First-principles data

I-precovered Rh(111) (4.0 I per nm²) with adsorbed PF$_{3}$, 1.01 nm² cell by rev-vdW-DF2 => net Bader charge on the adsorbate 0.01 e, work function change on adsorption 0.22 eV, highest harmonic wavenumber of the adsorbate 795 cm-1
Ru(0001) with adsorbed C$_{2}$H$_{5}$ by rev-vdW-DF2 => net Bader charge on the adsorbate -0.26 e, work function change on adsorption (one adsorbate per 1.02 nm²) -0.53 eV, highest harmonic wavenumber of the adsorbate 3022 cm-1